| compound | system | theory | remark | result |
|---|---|---|---|---|
| amorphous In-Ga-Zn oxide (In:Ga:Zn = 3:1:1) | O atom (bonded to 2 In and 2 Zn; 3.47 Å from the defect) at interstitial H (charge +1; as a hydroxyl; nearest metals In at 2.6 Å, In at 2.6 Å, In at 2.6 Å, Ga at 2.7 Å and In at 2.8 Å) | DFT-r2SCAN | such values missed their lab check; a learned potential made the glass; includes a lasting rearrangement of the glass | ¹⁷O C_Q 1.95 MHz; quadrupolar asymmetry 0.30 |
| indium gallium oxide (amorphous, 1 In per 1 Ga) | O atom (bonded to 2 In and 1 Ga; to 1 In and 2 Ga without the defect; 3.86 Å from the defect) at interstitial H (charge -1; as a hydroxyl; nearest metals Ga at 2.6 Å, In at 2.6 Å, In at 2.6 Å, Ga at 3.1 Å and In at 3.2 Å) | LAK on r2SCAN geometries | such values missed their lab check; a learned potential made the glass; it may ionize in a larger cell; metals trap two of the electrons, and in HSE06 such forms are almost never as stable as charge +1; includes a lasting rearrangement of the glass | ¹⁷O C_Q 5.36 MHz |
| amorphous indium gallium zinc oxide with an atomic ratio of In:Ga:Zn = 4:1:1 | O atom (bonded to 1 In, 1 Ga and 2 Zn; 3.59 Å from the defect) at interstitial H (charge -1; as a hydroxyl; nearest metals Zn at 2.4 Å, In at 2.7 Å, In at 3.1 Å, Ga at 3.1 Å and Ga at 3.2 Å) | DFT-r2SCAN | such values missed their lab check; a learned potential made the glass; it may ionize in a larger cell; metals trap two of the electrons, and in HSE06 such forms are almost never as stable as charge +1; includes a lasting rearrangement of the glass; the sign means little, as η is near 1 | ¹⁷O C_Q -2.68 MHz; quadrupolar asymmetry 0.92 |
| amorphous In-Ga-Zn oxide (In:Ga:Zn = 1:2:1) | O atom (bonded to 2 Ga and 1 Zn; 2.48 Å from the defect) at an O vacancy holding two H (charge 0; as two H on metals; the missing O was bonded to 2 In, 1 Ga and 1 Zn; nearest metals Zn at 2.1 Å, In at 2.2 Å, Ga at 2.3 Å, In at 2.4 Å and In at 3.3 Å) | HSE06 on r2SCAN geometries | such values missed their lab check; a learned potential made the glass | ¹⁷O C_Q 4.35 MHz |
| gallium zinc oxide (amorphous, 2 Ga per 1 Zn) | O atom (bonded to 2 Ga and 1 Zn; 3.64 Å from the defect) at an O vacancy (charge +2; the missing O was bonded to 2 Ga and 1 Zn; nearest metals Ga at 2.3 Å, Zn at 2.3 Å, Ga at 2.4 Å, Ga at 3.1 Å and Ga at 3.4 Å) | HSE06 on r2SCAN geometries | such values missed their lab check; a learned potential made the glass | ¹⁷O C_Q 5.66 MHz |
| indium zinc oxide (amorphous, 1 In per 3 Zn) | O atom (bonded to 2 In and 2 Zn at 2.01 to 2.21 Å), defect-free quenched configuration #5 | DFT-r2SCAN | such values missed their lab check; a learned potential made the glass | ¹⁷O C_Q 1.79 MHz; quadrupolar asymmetry 0.04 |
| underdense amorphous InGaZnO4 of density 5.24 g/cm³ | O atom (bonded to 1 In, 2 Ga and 1 Zn; to 1 In, 1 Ga and 2 Zn without the defect; 2.65 Å from the defect) at an O vacancy holding one H (charge -1; as H on metal; the missing O was bonded to 2 In and 1 Zn; nearest metals In at 1.5 Å, In at 1.8 Å, Zn at 2.1 Å, Ga at 3.3 Å and Zn at 3.5 Å) | LAK on r2SCAN geometries | such values missed their lab check; a learned potential made the glass; it may ionize in a larger cell; metals trap two of the electrons, and in HSE06 such forms are almost never as stable as charge +1 | ¹⁷O C_Q -2.58 MHz |
| indium zinc oxide (amorphous, 1 In per 1 Zn) | O atom (bonded to 2 In and 2 Zn; 3.59 Å from the defect) at interstitial H (charge +1; as a hydroxyl; nearest metals Zn at 2.5 Å, In at 2.6 Å, In at 2.6 Å, In at 2.7 Å and In at 3.1 Å) | HSE06 on r2SCAN geometries | such values missed their lab check; a learned potential made the glass; includes a lasting rearrangement of the glass | ¹⁷O C_Q 3.05 MHz |
| amorphous In-Zn oxide (In:Zn = 2:1) | O atom (bonded to 4 In; 2.84 Å from the defect) at an O vacancy (charge +2; the missing O was bonded to 3 In and 1 Zn; nearest metals In at 2.3 Å, In at 2.5 Å, In at 2.6 Å, In at 2.8 Å and Zn at 2.9 Å) | DFT-r2SCAN | such values missed their lab check; a learned potential made the glass; includes a lasting rearrangement of the glass | ¹⁷O C_Q -2.10 MHz; quadrupolar asymmetry 0.75 |
| gallium zinc oxide (amorphous, 5 Ga per 1 Zn) | O atom (bonded to 3 Ga at 1.86 to 1.97 Å), defect-free quenched configuration #4 | DFT-r2SCAN | such values missed their lab check; a learned potential made the glass | ¹⁷O C_Q 5.15 MHz; quadrupolar asymmetry 0.42 |
| gallium zinc oxide (amorphous, 1 Ga per 2 Zn) | O atom (bonded to 1 Ga and 2 Zn; 1.97 Å from the defect) at interstitial H (charge -1; as a hydroxyl; nearest metals Zn at 2.4 Å, Zn at 2.4 Å, Ga at 2.5 Å, Zn at 2.9 Å and Zn at 3.1 Å) | LAK on r2SCAN geometries | such values missed their lab check; a learned potential made the glass; metals trap two of the electrons, and in HSE06 such forms are almost never as stable as charge +1; includes a lasting rearrangement of the glass | ¹⁷O C_Q 3.53 MHz |
| indium gallium oxide (amorphous, 1 In per 5 Ga) | O atom (bonded to 2 Ga at 1.80 Å), defect-free quenched configuration #8 | DFT-r2SCAN | such values missed their lab check; a learned potential made the glass | ¹⁷O C_Q -6.23 MHz; quadrupolar asymmetry 0.63 |